Calculated properties

[DFT-HSE06] tetragonal SrTiO₃, substitutional technetium impurity at the titanium site, charge -1, spin 1, about C2h symmetry, nucleus: Ti with 6 O at 1.92 to 1.99 Å, 3.9 Å from the atom with the most spin, mean of 2 alike (remark: hardly checked against measurements for such a metal; some of the distortion may be the host's own): principal titanium-47 hyperfine parameter closest to zero = 0.99 MHz, principal titanium-47 hyperfine parameter of intermediate magnitude = 1.38 MHz, ⁴⁷Ti hyperfine matrix eigenvalue with the largest absolute value = 1.45 MHz, core-polarization contribution to the ⁴⁷Ti isotropic hyperfine coupling = 0.73 MHz
[DFT-HSE06] rutile TiO₂ (P4₂/mnm), substitutional platinum impurity at the titanium site, charge -1, spin 1/2, about D2h symmetry, nucleus: Ti with 6 O at 1.91 to 2.01 Å, 2.95 Å from the atom with the most spin, mean of 2 alike (remark: hardly checked against measurements for such a metal; much of the isotropic part may be the PAW potential's error; the orbital term is left out, and may be large): principal titanium-47 hyperfine parameter closest to zero = 0.45 MHz, principal titanium-47 hyperfine parameter of intermediate magnitude = 1.40 MHz, ⁴⁷Ti hyperfine matrix eigenvalue with the largest absolute value = 1.86 MHz, core-polarization contribution to the ⁴⁷Ti isotropic hyperfine coupling = 1.52 MHz
[DFT-HSE06] ordered Hf₀.₅Zr₀.₅O₂ (Pc), hydrogen at an interstitial site adjacent to a substitutional titanium impurity at the hafnium site, polar orthorhombic phase, Hf and Zr in alternate (001) planes, charge -3, spin 1, about C1 symmetry, nucleus: Ti with 7 O at 2.18 to 2.42 Å, part of the defect and with the most spin (remark: transition-metal guests' couplings missed their lab check; much of the isotropic part may be the PAW potential's error; the orbital term is left out, and may be large): principal titanium-47 hyperfine parameter closest to zero = 37.4 MHz, principal titanium-47 hyperfine parameter of intermediate magnitude = 42.3 MHz, ⁴⁷Ti hyperfine matrix eigenvalue with the largest absolute value = 44.6 MHz, core-polarization contribution to the ⁴⁷Ti isotropic hyperfine coupling = 51.5 MHz
[DFT-HSE06] bixbyite In2O3 (Ia-3), N on O's site next to Ti on In's site, charge +1, spin 1/2, on the In site with 6 O at a mean 2.19 Å, about C1 symmetry, nucleus: Ti with 5 O at 1.90 to 2.19 Å and 1 N at 2.02 Å, part of the defect, 2.02 Å from the atom with the most spin (remark: transition-metal guests' couplings missed their lab check; this charge is never the stable one): principal titanium-47 hyperfine parameter closest to zero = 5.01 MHz, principal titanium-47 hyperfine parameter of intermediate magnitude = 5.16 MHz, ⁴⁷Ti hyperfine matrix eigenvalue with the largest absolute value = 5.47 MHz, core-polarization contribution to the ⁴⁷Ti isotropic hyperfine coupling = -1.82 MHz